F-43m ZnTe(110) on P-4m2 InGaAs2(100) [zincblende (110)]
functional: r²SCAN+rVV10 with HSE06 band edges
valence band step from InGaAs2 to ZnTe: -0.265 eV
conduction band step from InGaAs2 to ZnTe: 1.21 eV

YF3(101) [Pnma] on top of LaNbO4(22-1) [C2/c]
functional: r²SCAN+rVV10 with HSE06 band edges
valence band step from LaNbO4 to YF3: -2.90 eV
conduction band step from LaNbO4 to YF3: 2.15 eV

DyCl3(010) [Cmcm] on top of Bi2O2Se(103) [I4/mmm]
functional: r²SCAN+rVV10 with HSE06 band edges
remark: 4f levels left out
valence band step from Bi2O2Se to DyCl3: -2.99 eV
conduction band step from Bi2O2Se to DyCl3: 0.851 eV

LaOCl(001) [P4/nmm] on top of LaOF(001) [P4/nmm]
functional: r²SCAN+rVV10 with HSE06 band edges
valence band step from LaOF to LaOCl: 0.0323 eV
conduction band step from LaOF to LaOCl: -0.759 eV

HfO2(010) [Pbca] on top of ZnPdF6(01-12) [R-3]
functional: r²SCAN+rVV10 with HSE06 band edges
valence band step from ZnPdF6 to HfO2: 1.47 eV
conduction band step from ZnPdF6 to HfO2: 3.57 eV

Pnma LaInO3(001) on Fd-3m Ge(110), fit 2
functional: r²SCAN+rVV10 with HSE06 band edges
valence band step from Ge to LaInO3: -2.69 eV
conduction band step from Ge to LaInO3: 0.986 eV

CdS(11-20) [P63mc] on top of SiO2(01-11) [P3221]
functional: r²SCAN+rVV10 with HSE06 band edges
valence band step from SiO2 to CdS: 2.30 eV
conduction band step from SiO2 to CdS: -3.37 eV

WO3(001) [P4/nmm] on top of NdNbO4(010) [C2/c]
functional: r²SCAN+rVV10 with HSE06 band edges
remark: 4f levels left out
valence band step from NdNbO4 to WO3: -1.48 eV
conduction band step from NdNbO4 to WO3: -5.00 eV

HfO2(111) [P21/c] on top of LaSeF(10-10) [P63/mmc]
functional: r²SCAN+rVV10 with HSE06 band edges
valence band step from LaSeF to HfO2: -2.29 eV
conduction band step from LaSeF to HfO2: 0.927 eV

Fm-3m CaO(100) on R-3m B(11-20)
functional: r²SCAN+rVV10 with HSE06 band edges
valence band step from B to CaO: -3.72 eV
conduction band step from B to CaO: -0.465 eV

LiF(100) [Fm-3m] on top of KZnF3(100) [Pm-3m]
functional: r²SCAN+rVV10 with HSE06 band edges
valence band step from KZnF3 to LiF: -1.18 eV
conduction band step from KZnF3 to LiF: 4.29 eV

Fm-3m AgCl(100) on Pnma Sb2Se3(100)
functional: r²SCAN+rVV10 with HSE06 band edges
valence band step from Sb2Se3 to AgCl: -0.314 eV
conduction band step from Sb2Se3 to AgCl: 0.704 eV